At the DFT (PBEsol) level, monoclinic Co2 Ni1 Pt4 Ru1 (No. 10) shows an average distance from the Ru site to its 12 nearest neighbors of 2.667 Å. According to r2SCAN meta-GGA, monoclinic Co6 Ru1 (No. 12) has an average distance from the Ru site to its 12 nearest neighbors of 2.563 Å.